gaseous NiCl2, name: nickel dichloride by binary-encounter-Bethe (BEB) theory on Hartree-Fock orbitals with an ωB97M-V threshold (remark: not checked against measurements) -> electron-impact ionization rate constant (Maxwellian EEDF, T$_e$ = 5 eV) 1e-14 m³/s
polar orthorhombic Hf$_{0.5}$Zr$_{0.5}$O$_2$ (space group 29) with cation-site Sc at 12.5% and compensating O vacancies on 3.12% of the O sublattice, ε = 0% (biaxial), (001) film, Hf$_{14}$Zr$_{14}$Sc$_4$O$_{62}$ SQS supercell, uniform P reversal, spacer and polar layers trading places by HSE06 on r2SCAN+rVV10 geometries (remark: not checked against measurements) -> energy barrier to polarisation reversal, ΔE$_b$ 37.3 meV per formula unit
a bilayer of HfSSe (Se-Hf-S from the bottom) on SnS2 in AbC BcA stacking, sites lettered from the bottom, anions in capitals, strained to a common lattice by DFT (LDA) (remark: not checked against measurements) -> ΔE relative to AbC AbC stacking 23.67 meV per unit cell, interlayer distance between facing atomic planes 2.939 Å, electrostatic potential of the top vacuum region relative to the bottom one 165.1 mV, wavenumber of the rigid-layer shear mode 14.6 cm-1, interlayer breathing mode frequency in the rigid-layer approximation 32.9 cm-1
alpha-quartz silicon(IV) oxide [P3$_2$21], $\mathrm{Cu_{i}}$–$\mathrm{B_{Si}}$ complex, spin magnetic moments of 1 and 0 μB in charge states -1 and -2, respectively, metastable in charge state -2 by DD-r2SCAN + one-dimensional multiphonon theory with HSE06 coupling (remark: one charge is never the lowest (negative U); the repulsion is overstated; such values missed their lab check badly, and real capture can be far faster) -> direct non-radiative multiphonon capture cross-section for electrons at room temperature, defect initially in charge state -1 2.3e-18 cm²